Simulation summary

We ran PBEsol (partly with r²SCAN force constants) + T-matrix and Boltzmann transport on Bi on the Mg site (Bi$_{\mathrm{Mg}}$) in MgO (magnesia) (+3 charge state, 1 × 10²⁰ defects per cm³, at 300 K within the relaxation time approximation, excluding scattering by free carriers) (remark: the same calculation in r2SCAN missed its lab check on dopants that give free carriers; the defect's scattering is probably a little low) and found that its vibrational frequency below which modes carry 50% of the phonon heat flux is 6.6 THz and its phonon MFP Λ at κ$_{cum}$/κ$_L$ = 50% is 17 nm.